Simulation summary

| crystal | space group | system | functional | remark | result |
|---|---|---|---|---|---|
| InBa (010) surface | Cmcm, No. 63 | thickness t = 6.2 Å | DFT-r2SCAN | - | mean nearest-neighbor separation 3.367 Å; film thickness (nucleus to nucleus) 4.636 Å; smallest interatomic separation 3.203 Å |
| NiPd6Co2 | Fmmm, No. 69 | - | DFT (LDA) | - | net magnetic moment μ 0.75 μB/atom |
| HfAu4Ga | - | (100) film, about 7 Å thick ({110} on the underlying tetragonal axes) | DFT-r2SCAN | - | WF 4.75 eV |
| In2ScCu3O6 | C2/m, No. 12 | - | DFT-HSE06 | - | Voigt–Reuss–Hill shear modulus 42.15 GPa; Young's modulus E in the Hill approximation 114.9 GPa; E_mix (ref. CuInO2 and CuScO2, both R-3m) 18.15 meV per atom; Voigt-Reuss-Hill Poisson ratio ν_VRH 0.363; polycrystalline P-wave velocity 5.828 km/s; transverse acoustic velocity vT in polycrystalline form 2.701 km/s |
| distorted perovskite strontium hafnium sulfide (100) surface | - | thickness t = 14.1 Å | DFT-r2SCAN | - | ionization potential (IP) 6.31 eV |
| Ag3Rh2Mg4 | P-3m1, No. 164 | neutral Ag on the Rh site, supercell size: 36 atoms | HSEsol | - | average DOS within approximately ±0.4 eV of the Fermi level 0.232 states/eV per atom |
| AuYSrSe3 | - | film with its surfaces parallel to the (010) planes, roughly 8 angstroms thick, using the ordered phase's crystallographic axes, outermost selenium atoms replaced by sulfur | DFT-r2SCAN | - | ionization potential (IP) 5.73 eV |
| SnPb3SeTe3 | R3m, No. 160 | substitutional As on the Te site (site 1 of 3), substituted fraction x = 1/12 | r2SCAN-L | doubtful: the cells may differ in a second way, such as a distortion that only some of them made, so their differences needn't come from the stated change | calculated width of the largest electronic gap close to EF 0.624 eV |
| GeSi5 | Pmn21, No. 31 | - | SCAN+rVV10 | - | calculated width of the largest electronic gap close to EF 0.739 eV; calculated electronic gap between occupied and empty levels 0.739 eV |
| PtSnS3Te | P3m1, No. 156 | neutral vacancy on the Te sublattice, supercell size: 24 atoms | vdW-DF | doubtful: it relaxed to a cell whose proportions differ from the given one's by over 8% | average DOS within approximately ±0.4 eV of the Fermi level 0.353 states/eV per atom |
| CaAs2 (010) surface | P21/m, No. 11 | thickness t = 7.5 Å | BLYP+D3(BJ) | - | WF 3.47 eV |
| In5P2Sb3 | Cm, No. 8 | - | DFT-HSE06 | - | calculated electronic gap between occupied and empty levels 0.085 eV |
| Cu4NiRh | P4/mmm, No. 123 | - | MACE-MPA-0 (machine-learned potential) | - | volume per atom 12.3 Å³/atom |
| Zn2Hg3Te5 | C2, No. 5 | - | DFT-PBEsol | - | lowest optical-branch frequency at the BZ center (negative for an imaginary mode) 29.36 cm⁻¹ |
| Al3Pt2 | P-3m1, No. 164 | substitutional Sn on the Al site (11-fold site), substituted fraction x = 1/27 | DFT-HSE06 | doubtful: it includes the strain energy of another functional's geometry | energy of substitution 1.30 eV |
| rock-salt ScS | Fm-3m | - | DFT-r2SCAN | - | average DOS within approximately ±0.4 eV of the Fermi level 0.525 states/eV per atom |
| TiPb3O5 | P21, No. 4 | substitutional Ag on the Pb site (site 2 of 3), dopant: Ag, 8.33% | DD-r2SCANH | doubtful | calculated width of the largest electronic gap close to EF 2.136 eV |
| Fe2SrP4 | I4/mmm, No. 139 | neutral P on the Fe site, supercell size: 28 atoms | DFT-PBEsol | - | average DOS within approximately ±0.4 eV of the Fermi level 0.494 states/eV per atom |
| HgZn7Se2Te4S2 | P1, No. 1 | - | SevenNet-l3i5+D3(BJ) (machine-learned potential) | - | heat of formation -0.48 eV atom⁻¹ |
| Al5Sc4Ba (101) surface | P4/mmm, No. 123 | thickness t = 13.6 Å | DFT-PBEsol | - | surface formation energy 1.33 J/m2 |
| La6As2SeS3 | C2/m, No. 12 | neutral vacancy on the S sublattice (site 1 of 2), supercell size: 36 atoms | r2SCAN+SOC | - | average DOS within approximately ±0.4 eV of the Fermi level 0.488 states/eV per atom |
| SnAlS2 (100) surface | I4/mcm, No. 140 | thickness t = 15.6 Å | DFT-PBEsol | - | average DOS within approximately ±0.2 eV of the Fermi level 0.253 states/eV per atom |
| wolframite-type ScTaO4 | P2/c | C substituting for O (next to 2 Sc and 1 Ta), 1 in 16 | DFT-HSE06 | doubtful | calculated width of the largest electronic gap close to EF 2.313 eV |
| NiCo (11-20) surface | P-6m2, No. 187 | thickness t = 4.9 Å | PET-OMat-S (machine-learned potential) | - | surface formation energy 2.50 J/m2 |
| MoCo2Ni | I-4m2 | - | DFT-r2SCAN | - | heat of formation 0.07 eV atom⁻¹ |
| CrNa3O4 (100) surface | I-42m, No. 121 | thickness t = 5.0 Å | DFT-r2SCAN | - | maximum atom-resolved spin moment 0.799 μ_B |
| AlAu | P-6m2, No. 187 | - | DFT-HSE06 | - | average DOS within approximately ±0.4 eV of the Fermi level 0.224 states/eV per atom |
| LaScAs2Te2 | Pmn21 | - | DFT-PBEsol | - | heat of formation -1.16 eV atom⁻¹ |
| Zr2VSe6 | R-3 | - | r2SCAN+D3(BJ) | - | unit-cell edge length a 6.368 Å; cell length c 18.26 Å; density 5.494 g/cm3; mean nearest-neighbor separation 2.584 Å; mean layer spacing 6.087 Å |
| Al3Cu4W | P4/mmm, No. 123 | - | AM05 | - | calculated energy band gap 0.00 eV |
| RhRuZrHf | F-43m, No. 216 | neutral vacancy on the Hf sublattice, 32-atom supercell, elemental reference states | DFT-HSE06 | doubtful: it includes the strain energy of another functional's geometry | defect formation enthalpy ΔHf 1.92 eV |
| ZnNiRhTa | I-4m2, No. 119 | - | DFT-HSE06 | doubtful: it includes the strain energy of another functional's geometry | heat of formation -0.50 eV atom⁻¹ |